Simulation summary

Pd₄Si₃Ge (space group Pm, #6)
functional: MACE-MPA-0 (machine-learned potential)
polycrystalline transverse sound velocity: 2.624 km s⁻¹
Debye temperature derived from elastic moduli: 353.9 K

BaPbAl₄Te₈ (space group P422, #89), neutral vacancy on the Al sublattice (site 1 of 2), 28-atom simulation cell
functional: HSE06
calculated largest eigenvalue gap in the neighborhood of the Fermi level: 1.833 eV
calculated energy separation between the highest filled and lowest empty states: 0.066 eV
total spin moment per cell: 1 μB
maximum spin magnetic moment on a single atom: 0.079 μB

LiBC (space group P6₃/mmc, #194), (112̄0)-oriented surface, film 4.1 angstroms in thickness
functional: r2SCAN
ionisation energy: 3.87 eV

HfSiC₂ (space group P3m1, #156), (112̄0)-oriented surface, film 8.4 angstroms in thickness
functional: r2SCAN
surface energy σ: 1.52 J/m2

CoFe (space group P2₁/m, #11), (010)-oriented surface, film 6.0 angstroms in thickness
functional: PBE
average DOS within approximately ±0.2 eV of the Fermi level: 0.927 states/eV per atom
near-EF spin polarization: -67.92 %
maximum spin magnetic moment on a single atom: 2.819 μB

Ga2AuBi3 (space group P6/mmm), (11-20) surface, 10.9 Å film
functional: PBE
calculated band gap Eg: 0.00 eV

Cr₃Si (space group Pm3̄n, #223)
functional: LDA
average DOS within approximately ±0.4 eV of the Fermi level: 0.705 states/eV per atom

TiNb₂CN₂ (space group Imm2, #44)
functional: PBEsol+SOC
average DOS within approximately ±0.4 eV of the Fermi level: 0.366 states/eV per atom